First-principles data

| Formula | Symmetry | Case | Theory | Remark | Result |
|---|---|---|---|---|---|
| reaction C₂H₅Br(g) + e⁻ → CH₃CHBr⁺(g) + H(g) + 2e⁻ | - | parent molecule: bromoethane | CCSD(T)//ωB97X-D3(BJ) | - | thermodynamic energy threshold E_thr at 0 K 11.97 eV |
| monoclinic HfO2 | P21/c | Os on Hf's site, net spin 2 μB at charge 0 and 1 μB at charge -1 | HSE06 | - | total mass-weighted distortion ΔQ (0/-1) 1.52 amu^½ Å; largest single-atom relaxation between charge states 0 and -1 0.11 Å |
| aqueous half-reaction [Co(NH3)6]³⁺ + e⁻ ⇌ [Co(NH3)6]²⁺ | - | - | r2SCAN-D4/SMD//B3LYP-D4 with no outer waters and a literature proton hydration energy | the same calculation in ωB97M-V/SMD missed its lab check; the method's mean absolute error on like measurements is 0.26 V | standard electrode potential relative to the standard hydrogen electrode (SHE) -0.29 V |
| the gas-phase dissociation SFCl → SF + Cl | - | - | ωB97M-V//ωB97X-D3(BJ) | not checked against measurements | BDE(0 K) 2.85 eV |
| V_O defect in amorphous In-Ga-Zn oxide, In/Ga/Zn = 1/4/1 | - | 174-atom model no. 1 | r2SCAN + transition-state theory | a learned potential made the glass; not checked against measurements; corrected for the glass's own relaxation; a lower path may be missing | common logarithm of the defect's diffusion coefficient in cm² s⁻¹, charge state +2, 100 °C -30.7; common logarithm of the defect's diffusion coefficient in cm² s⁻¹, charge state +2, 200 °C -24.9; common logarithm of the defect's diffusion coefficient in cm² s⁻¹, charge state +2, 300 °C -21.1; common logarithm of the defect's diffusion coefficient in cm² s⁻¹, charge state +2, 400 °C -18.5 |
| detachment of CH₃NCH₂ from surface-bound Hf(CH₃NCH₂), with both CH₃NCH₂ and Hf staying adsorbed, on Hf/N-terminated HfN(100) | - | - | RPBE//rev-vdW-DF2 | the program warned about an electronic state | energy barrier for the surface reaction from the adsorbed initial state 1.55 eV |
| HfSiO₄ | I4₁/amd, tetragonal | silicon vacancy (V_{Si}), charge -3, spin 1/2, about Cs symmetry, nucleus: Hf with 8 O at 1.91 to 2.35 Å, 4.5 Å from the atom with the most spin | HSE06 | this charge is never the stable one; the isotropic part lacks core polarization | ¹⁷⁷Hf HFC principal value A_ii (lowest in magnitude) 3.83 MHz; ¹⁷⁷Hf HFC principal value A_ii (second largest in magnitude) 3.91 MHz; largest-magnitude principal value of the ¹⁷⁷Hf hyperfine tensor 5.38 MHz |
| amorphous indium-zinc oxide (1:3 In:Zn) | - | O atom (bonded to 2 In and 2 Zn; 3.42 Å from the defect) at an O vacancy (charge +2; the missing O was bonded to 2 In and 1 Zn; nearest metals In at 2.3 Å, Zn at 2.3 Å, In at 2.7 Å, Zn at 2.8 Å and Zn at 2.9 Å) | LAK on r2SCAN geometries | such values missed their lab check; a learned potential made the glass | ¹⁷O quadrupolar coupling constant C_Q 3.37 MHz |
| reaction Al(acac)(CH3)2* → Al(CH3)2* + acac* on Mo(321) | - | acac: acetylacetonate | r2SCAN+rVV10//rev-vdW-DF2 | this method puts whole depositions too far uphill | reaction energy for separately adsorbed reactants and products 0.00 eV |
| MgCp2 adsorbed on bare bixbyite Y2O3(111) | - | intact molecule, surface coverage 0.52 nm^-2 | rev-vdW-DF2//r2SCAN+rVV10 | not checked against measurements; partly dissociated, with a bond stretched by over 18% | ΔE_ads (negative means binding) -1.99 eV |
| the reaction SiHOC(CH3)(CHC(CH3)(O))* → acac* + SiH* on Ru(10-15) | - | acac: acetylacetonate | harmonic transition-state theory on optB88-vdW//rev-vdW-DF2 | the same calculation in rev-vdW-DF2 missed its lab check on barriers; the saddle has no imaginary mode on a rigid slab; a lower path, on which other bonds change too, may exist; the barrier may be far too high, as the path may not begin at the reactant's lowest pose; the saddle is mainly another motion than the bond's breaking | 300 °C reverse rate constant per site at unit coverages, log10(k/s⁻¹) -2.1 |
| amorphous In-Ga-Zn oxide (In:Ga:Zn = 2:2:1) | - | O atom (bonded to 1 Ga and 2 Zn; 3.35 Å from the defect) at interstitial H (charge +1; as a hydroxyl; nearest metals Ga at 2.5 Å, Zn at 2.6 Å, In at 2.8 Å, In at 2.8 Å and In at 3.0 Å) | HSE06 on r2SCAN geometries | such values missed their lab check; a learned potential made the glass | ¹⁷O quadrupolar coupling constant C_Q 3.53 MHz |